compound & symmetry & case & theory & result \\
\hline
magnesium palladium antimonide (Mg$_2$Pd$_3$Sb) & P$\bar{3}$m1 & - & r2SCAN meta-GGA & ratio of the second-largest to the largest principal plasma energy 0.99; integrated solar absorptance A$_{sol}$ of an optically flat surface 39 %; visible light transmission (VLT) at 200 nm film thickness 0.00 %; localized surface plasmon resonance quality factor −ε$_1$/ε$_2$ at 555 nm 0.16; reflectance (555 nm) 50 %; reflectance contrast between polarisations at 555 nm 6 points \\
TaGe & Pnma & - & r2SCAN meta-GGA & magnetic moment 0.00 Bohr magnetons per atom \\
alpha-NaVO3 & C2/c & - & r2SCAN meta-GGA & ε$_∞$ (r2SCAN) 3.17 \\
NiAs-type ScTe & - & (10$\bar{1}$1) facet & DFT (PBEsol) & work function φ 2.73 eV \\